DFT results

DFT (r2SCAN) run on a-In–Ga–Zn–O with cation ratio In:Ga:Zn = 2:1:2, Zn atom (bonded to 4 O; 2.63 Å from the defect) at interstitial H (charge -1; as a hydroxyl; nearest metals Zn at 2.4 Å, In at 2.5 Å, Zn at 2.6 Å, Zn at 3.0 Å and In at 3.0 Å) (remark: not checked against measurements; a learned potential made the glass; it may ionize in a larger cell; metals trap two of the electrons, and in HSE06 such forms are almost never as stable as charge +1; includes a lasting rearrangement of the glass; without the cell's charged background, about 0.2 eV higher per unit of positive charge; with the core hole its sign may differ) finished: initial-state zinc 1s core-electron binding energy minus its mean value in the film without defects = 0.47 eV, change in the atom's initial-state Zn 1s binding energy on introducing the defect = 0.29 eV
DFT (r2SCAN) run on amorphous In-Zn mixed oxide with a molar In-to-Zn ratio of 1:2, Zn atom (neighbours O at 1.93, 1.97, 1.98 and 2.13 Å; nearest metal Zn at 2.78 Å; 2.7 Å from the defect) at interstitial H (charge +1; as a hydroxyl; nearest metals Zn at 2.5 Å, Zn at 2.5 Å, Zn at 2.7 Å, Zn at 2.7 Å and In at 2.8 Å) (remark: not checked against measurements; a learned potential made the glass; without the cell's charged background, about 0.2 eV higher per unit of positive charge; with the core hole its sign may differ) finished: initial-state zinc 1s core-electron binding energy minus its mean value in the film without defects = 0.26 eV, change in the atom's initial-state Zn 1s binding energy on introducing the defect = 0.38 eV
DFT (r2SCAN) run on amorphous Ga-Zn mixed oxide with a molar Ga-to-Zn ratio of 1:2, Zn atom (bonded to 4 O; 3.50 Å from the defect) at an O vacancy (charge +2; the missing O was bonded to 1 Ga and 3 Zn; nearest metals Zn at 2.1 Å, Ga at 2.3 Å, Zn at 2.5 Å, Zn at 2.7 Å and Zn at 2.9 Å) (remark: not checked against measurements; a learned potential made the glass; includes a lasting rearrangement of the glass; without the cell's charged background, about 0.2 eV higher per unit of positive charge; with the core hole its sign may differ) finished: initial-state zinc 1s core-electron binding energy minus its mean value in the film without defects = -0.10 eV, change in the atom's initial-state Zn 1s binding energy on introducing the defect = 0.02 eV
DFT (r2SCAN) run on a-In–Ga–Zn–O with cation ratio In:Ga:Zn = 3:1:1, Zn atom (bonded to 4 O; to 3 O without the defect; 3.83 Å from the defect) at an O vacancy (charge +2; the missing O was bonded to 2 In and 2 Zn; nearest metals Zn at 2.1 Å, In at 2.2 Å, In at 2.4 Å, Zn at 3.1 Å and In at 3.8 Å) (remark: not checked against measurements; a learned potential made the glass; without the cell's charged background, about 0.2 eV higher per unit of positive charge; with the core hole its sign may differ) finished: initial-state zinc 1s core-electron binding energy minus its mean value in the film without defects = 0.14 eV, change in the atom's initial-state Zn 1s binding energy on introducing the defect = -0.68 eV